{"formula": "Sc2Au3Ga5", "sg": "Ibam, no. 72", "xc": "r2SCAN", "D_calc [g/cc]": 9.35, "energy above the lowest-energy combination of other phases [meV/atom]": 76, "cohesive energy of the solid [eV per atom]": 3.73, "density of states at the Fermi level [per eV per atom]": 0.39}
{"formula": "Y3Pd4", "sg": "R-3, no. 148", "xc": "r2SCAN", "D_calc [g/cc]": 7.97, "energy above the lowest-energy combination of other phases [meV/atom]": -8, "cohesive energy of the solid [eV per atom]": 5.05, "density of states at the Fermi level [per eV per atom]": 0.39}
{"formula": "Y3As2Te", "sg": "P-3m1", "xc": "r2SCAN+rVV10", "D_calc [g/cc]": 5.81, "energy above the lowest-energy combination of other phases [meV/atom]": 1, "cohesive energy of the solid [eV per atom]": 5.42, "density of states at the Fermi level [per eV per atom]": 0.23}
{"formula": "NbWSe4", "sg": "P-6m2, no. 187", "xc": "rev-vdW-DF2", "D_calc [g/cc]": 7.72, "energy above the lowest-energy combination of other phases [meV/atom]": 15, "density of states at the Fermi level [per eV per atom]": 0.50}
{"formula": "Ag2MgSiS4", "sg": "Pc, no. 7", "xc": "r2SCAN+rVV10", "D_calc [g/cc]": 3.84, "energy above the lowest-energy combination of other phases [meV/atom]": 16, "cohesive energy of the solid [eV per atom]": 3.94}
{"formula": "GeAs4Te7", "sg": "P-3m1, no. 164", "xc": "r2SCAN+D4", "D_calc [g/cc]": 6.26, "energy above the lowest-energy combination of other phases [meV/atom]": 27}
{"formula": "BeAl2S4", "sg": "I-4, no. 82", "xc": "r2SCAN", "D_calc [g/cc]": 2.37, "energy above the lowest-energy combination of other phases [meV/atom]": 8, "cohesive energy of the solid [eV per atom]": 4.50}
{"formula": "Rb2HgSnSe4", "sg": "I-42m, no. 121", "xc": "r2SCAN", "D_calc [g/cc]": 5.36, "energy above the lowest-energy combination of other phases [meV/atom]": -9, "cohesive energy of the solid [eV per atom]": 2.79}
{"formula": "WSi", "sg": "P213", "xc": "r2SCAN", "D_calc [g/cc]": 12.26, "energy above the lowest-energy combination of other phases [meV/atom]": 78, "cohesive energy of the solid [eV per atom]": 6.48, "density of states at the Fermi level [per eV per atom]": 0.52}
{"formula": "Zr3Al3N", "sg": "Fd-3m, no. 227", "xc": "r2SCAN", "D_calc [g/cc]": 5.32, "energy above the lowest-energy combination of other phases [meV/atom]": 38, "cohesive energy of the solid [eV per atom]": 5.60, "density of states at the Fermi level [per eV per atom]": 0.47}
{"formula": "Ho2Sc", "sg": "R-3m, no. 166", "xc": "r2SCAN", "D_calc [g/cc]": 7.08, "density of states at the Fermi level [per eV per atom]": 0.79}
{"formula": "Mn3FeS6", "sg": "R-3, no. 148", "xc": "r2SCAN+rVV10", "D_calc [g/cc]": 3.96, "energy above the lowest-energy combination of other phases [meV/atom]": 49, "cohesive energy of the solid [eV per atom]": 4.18, "density of states at the Fermi level [per eV per atom]": 0.35}
{"formula": "Hf2ON", "sg": "P-3m1, no. 164", "xc": "optB86b-vdW", "D_calc [g/cc]": 13.75, "energy above the lowest-energy combination of other phases [meV/atom]": 189, "density of states at the Fermi level [per eV per atom]": 0.35}
{"formula": "BaLaF5", "sg": "P21/c, no. 14", "xc": "r2SCAN", "D_calc [g/cc]": 5.66, "energy above the lowest-energy combination of other phases [meV/atom]": 27, "cohesive energy of the solid [eV per atom]": 5.83}
{"formula": "Sc2O", "sg": "I41/amd, no. 141", "xc": "PBEsol", "D_calc [g/cc]": 3.88, "energy above the lowest-energy combination of other phases [meV/atom]": -37, "density of states at the Fermi level [per eV per atom]": 0.79}
{"formula": "CoBe", "sg": "Pm-3m", "measured": "density 6.307 g/cm³ (X-ray density)", "xc": "r2SCAN", "D_calc [g/cc]": 6.62, "energy above the lowest-energy combination of other phases [meV/atom]": 4, "cohesive energy of the solid [eV per atom]": 4.44, "density of states at the Fermi level [per eV per atom]": 0.85}
{"formula": "Li4CoSbO6", "sg": "C2, no. 5", "xc": "r2SCAN+U+rVV10", "D_calc [g/cc]": 4.83, "energy above the lowest-energy combination of other phases [meV/atom]": -9}
{"formula": "Dy3GaS6", "sg": "Cmc21", "measured": "density 5.58 g/cm³ (orthorhombic, X-ray density)", "xc": "HSE06+D3", "D_calc [g/cc]": 5.73, "energy above the lowest-energy combination of other phases [meV/atom]": 11}
{"formula": "Nb3AuAl3", "sg": "Cmcm", "xc": "r2SCAN", "D_calc [g/cc]": 7.77, "energy above the lowest-energy combination of other phases [meV/atom]": 195, "cohesive energy of the solid [eV per atom]": 5.04, "density of states at the Fermi level [per eV per atom]": 0.39}
{"formula": "CdIn2GeN4", "sg": "I-42m", "xc": "r2SCAN", "D_calc [g/cc]": 6.82, "energy above the lowest-energy combination of other phases [meV/atom]": 12, "cohesive energy of the solid [eV per atom]": 3.69}
{"formula": "TlPb", "sg": "R-3m, no. 166", "xc": "r2SCAN", "D_calc [g/cc]": 11.18, "energy above the lowest-energy combination of other phases [meV/atom]": 17, "cohesive energy of the solid [eV per atom]": 2.45, "density of states at the Fermi level [per eV per atom]": 0.44}
{"formula": "La3HfO", "sg": "Pm-3m, no. 221", "xc": "r2SCAN+rVV10", "D_calc [g/cc]": 7.87, "energy above the lowest-energy combination of other phases [meV/atom]": 129, "cohesive energy of the solid [eV per atom]": 5.57, "density of states at the Fermi level [per eV per atom]": 0.86}
{"formula": "BaSn3", "sg": "P63/mmc, no. 194", "xc": "r2SCAN", "D_calc [g/cc]": 6.34, "energy above the lowest-energy combination of other phases [meV/atom]": 28, "cohesive energy of the solid [eV per atom]": 3.45, "density of states at the Fermi level [per eV per atom]": 0.40}
{"formula": "Fe3GaN", "sg": "R-3m, no. 166", "xc": "r2SCAN", "D_calc [g/cc]": 7.49, "energy above the lowest-energy combination of other phases [meV/atom]": 175, "cohesive energy of the solid [eV per atom]": 4.41, "density of states at the Fermi level [per eV per atom]": 0.19}
{"formula": "LaHg2", "sg": "P6/mmm, no. 191", "xc": "r2SCAN+D4", "D_calc [g/cc]": 11.44, "energy above the lowest-energy combination of other phases [meV/atom]": -27, "density of states at the Fermi level [per eV per atom]": 0.67}
{"formula": "Cd2TeS", "sg": "P3m1", "xc": "r2SCAN+rVV10", "D_calc [g/cc]": 5.39, "energy above the lowest-energy combination of other phases [meV/atom]": 52, "cohesive energy of the solid [eV per atom]": 2.66}
{"formula": "AgMgInSe3", "sg": "Cm, no. 8", "xc": "r2SCAN+rVV10", "D_calc [g/cc]": 4.94, "energy above the lowest-energy combination of other phases [meV/atom]": 26, "cohesive energy of the solid [eV per atom]": 3.42}
{"formula": "TmBO3", "sg": "Ama2, no. 40", "xc": "r2SCAN+rVV10", "D_calc [g/cc]": 6.76, "energy above the lowest-energy combination of other phases [meV/atom]": 94}
{"formula": "Mg2ZnTe3", "sg": "Cc, no. 9", "xc": "r2SCAN+rVV10", "D_calc [g/cc]": 4.35, "energy above the lowest-energy combination of other phases [meV/atom]": 14, "cohesive energy of the solid [eV per atom]": 2.99}
{"formula": "CuZn2GaTe4", "sg": "I-42m, no. 121", "xc": "r2SCAN", "D_calc [g/cc]": 5.76, "energy above the lowest-energy combination of other phases [meV/atom]": 5, "cohesive energy of the solid [eV per atom]": 2.79}
{"formula": "V6Mo5Ir", "sg": "Immm, no. 71", "xc": "r2SCAN", "D_calc [g/cc]": 9.56, "energy above the lowest-energy combination of other phases [meV/atom]": 7, "cohesive energy of the solid [eV per atom]": 5.53, "density of states at the Fermi level [per eV per atom]": 0.51}
{"formula": "ZnAlBS4", "sg": "I-4, no. 82", "xc": "r2SCAN+rVV10", "D_calc [g/cc]": 2.97, "energy above the lowest-energy combination of other phases [meV/atom]": 23, "cohesive energy of the solid [eV per atom]": 4.33}